Simulation summary

According to LDA, In2Al2SbAs3 (space group Pm) has a softest optical mode frequency at q = 0 (negative if unstable) of 51.96 1/cm.

At the PBE level, NbP (space group P-6m2) shows a softest optical mode frequency at q = 0 (negative if unstable) of 328.2 1/cm.

At the SevenNet-l3i5+D3(BJ) (machine-learned potential) level, H4CaMgO4 (space group C2/m, #12) shows a softest optical mode frequency at q = 0 (negative if unstable) of -335.8 1/cm.

According to PET-OMat-S (machine-learned potential), Mg4As2S (space group P-6m2, #187) has a softest optical mode frequency at q = 0 (negative if unstable) of 37.14 1/cm.

At the PBE level, NbC (space group P-6m2) (on the lattice of WC) shows a softest optical mode frequency at q = 0 (negative if unstable) of 578.1 1/cm.

According to PET-OMat-S (machine-learned potential), CuPt-ordered GaP0.5As0.5 (+1.5% biaxial strain in the (11-20) plane) has a softest optical mode frequency at q = 0 (negative if unstable) of 68.26 1/cm.

At the r2SCAN level, BaBrI (space group F-43m, #216) shows a softest optical mode frequency at q = 0 (negative if unstable) of 78.58 1/cm.

At the GFN1-xTB (tight binding) level, ordered AlAs0.75Sb0.25 (space group R3m, #160) shows a softest optical mode frequency at q = 0 (negative if unstable) of -26.18 1/cm.

According to EAM (force field), the Ag-Al compound Ag3Al5 (space group Amm2, #38) has a softest optical mode frequency at q = 0 (negative if unstable) of 73.55 1/cm.

At the MACE-MPA-0 (machine-learned potential) level, tantalum niobium selenide (TaNbSe5) (space group Pm, #6) shows a softest optical mode frequency at q = 0 (negative if unstable) of -35.44 1/cm.

At the SevenNet-0 (machine-learned potential) level, ZrSi5C6 (space group P3m1, #156) shows a softest optical mode frequency at q = 0 (negative if unstable) of 63.51 1/cm.

At the PBE level, zinc-blende HgSe (space group F-43m) (+1.5% biaxial strain in the (001) plane) shows a softest optical mode frequency at q = 0 (negative if unstable) of 109.1 1/cm.

According to PET-OMat-S (machine-learned potential), ordered In0.5Al0.5As0.5P0.5 (space group Pmn21, #31) (on the lattice of InGaAsP) has a softest optical mode frequency at q = 0 (negative if unstable) of 64.61 1/cm.

According to MACE-MPA-0 (machine-learned potential), HfWTiO6 (space group Imm2) has a softest optical mode frequency at q = 0 (negative if unstable) of -65.66 1/cm.

At the PET-OMAD-S (machine-learned potential) level, Pb4C3Ge (space group Amm2) shows a softest optical mode frequency at q = 0 (negative if unstable) of 39.58 1/cm.

At the SevenNet-l3i5 (machine-learned potential) level, SnZrSi2O8 (space group I-4m2, #119) shows a softest optical mode frequency at q = 0 (negative if unstable) of 137.5 1/cm.

According to r2SCAN, cadmium tin oxide (CdSnO3) (space group R32, #155) (-3% biaxial strain in the (0001) plane) has a softest optical mode frequency at q = 0 (negative if unstable) of 88.09 1/cm.

According to SevenNet-0 (machine-learned potential), TiSiC2 (space group P3m1, #156) has a softest optical mode frequency at q = 0 (negative if unstable) of 75.57 1/cm.

At the Stillinger-Weber (force field) level, Hg2ZnS2Se (space group Cm) shows a softest optical mode frequency at q = 0 (negative if unstable) of 60.34 1/cm.

According to r2SCAN, ordered Cd0.5Zn0.5Te (space group P3m1, #156) has a softest optical mode frequency at q = 0 (negative if unstable) of 34.37 1/cm.

According to PET-OMat-S (machine-learned potential), the Ti-Pt-Al compound Ti2PtAl5 (space group P2, #3) has a softest optical mode frequency at q = 0 (negative if unstable) of 68.94 1/cm.

According to WC, the Na-Mg-Sn compound Na2MgSn (space group P63/mmc, #194) (-1% uniaxial strain along [0001]) has a softest optical mode frequency at q = 0 (negative if unstable) of 54.93 1/cm.

At the MACE-MPA-0+D3(BJ) (machine-learned potential) level, Cs5SeCl3 (space group P-62m, #189) shows a softest optical mode frequency at q = 0 (negative if unstable) of -28.75 1/cm.

At the MACE-MPA-0 (machine-learned potential) level, Ta3SbSe10 (space group P4mm, #99) shows a softest optical mode frequency at q = 0 (negative if unstable) of -64.57 1/cm.